Simulation summary

Task: estimate the DFT (r2SCAN) result for cubic NbTaTl$_6$Se$_8$ [P$\bar{4}$3m] (remark: doubtful: it includes the strain energy of another functional's geometry).
Answer: energy of mixing from Tl3NbSe4 and Tl3TaSe4 in the I-43m structure 0.032 meV/atom